Calculated properties

rhombohedral Ba2AgO2F (space group R-3m, rhombohedral) | LDA+U (remark: doubtful) | hole eff. mass (directional harmonic avg.): 2.598 m₀
CsLiS (space group P63/mmc) | DFT-LDA (remark: doubtful) | hole eff. mass (directional harmonic avg.): 0.745 m₀
tetragonal NaGaGeO4 (space group I-4, tetragonal) | MS0 | hole eff. mass (directional harmonic avg.): 2.701 m₀
ScSi2NbO8 (space group I-4m2) | TM | hole eff. mass (directional harmonic avg.): 2.429 m₀
trigonal HgAlTeI (space group P3m1, trigonal) | BEEF-vdW | hole eff. mass (directional harmonic avg.): 1.023 m₀
monoclinic GaAl3P2Sb2 (space group Cm, monoclinic) | DFT-LDA | hole eff. mass (directional harmonic avg.): 0.189 m₀
Cu2TiCl6 (space group R3) | DFT-LDA (remark: doubtful) | hole eff. mass (directional harmonic avg.): 1.296 m₀
tetragonal Ti2N2O (space group I4/mmm, tetragonal) | hybrid DFT (HSE06) (remark: doubtful) | hole eff. mass (directional harmonic avg.): 0.530 m₀
tetragonal Y2TaVO8 (space group I-4m2, tetragonal) | OFR2 | hole eff. mass (directional harmonic avg.): 6.860 m₀
monoclinic SiGe5P8 (space group Cc, monoclinic) | DFT (r2SCAN) (remark: doubtful) | hole eff. mass (directional harmonic avg.): 0.625 m₀
ScInAl2N4 (space group P-4m2) | DFT-LDA | hole eff. mass (directional harmonic avg.): 0.986 m₀
monoclinic Ge4SSe2Te (space group C2/m, monoclinic) | HISS (remark: doubtful) | hole eff. mass (directional harmonic avg.): 0.053 m₀
cubic HfPdPb (space group F-43m, cubic) | DFT (r2SCAN) | hole eff. mass (directional harmonic avg.): 0.383 m₀
orthorhombic Ga4AlP4Sb (space group Imm2, orthorhombic) | PBEsol+D3(BJ) | hole eff. mass (directional harmonic avg.): 0.303 m₀
tetragonal La3O4Br (space group P4/mmm, tetragonal) | DFT (r2SCAN) (remark: doubtful) | hole eff. mass (directional harmonic avg.): 1.927 m₀
monoclinic BaSr3Mg2Sb2As2 (space group Cm, monoclinic) | HISS | hole eff. mass (directional harmonic avg.): 0.452 m₀ | shear modulus (VRH average): 23.98 GPa | Young's modulus (Voigt–Reuss–Hill average): 59.56 GPa | highest Γ-point phonon frequency of the simulation cell: 258.9 1/cm | ΔH_mix relative to BaSr3Mg2Sb4 (Cm) and BaSr3Mg2As4 (Cm): -2.597 meV/atom | Poisson's ratio from the Hill-averaged bulk and shear moduli: 0.242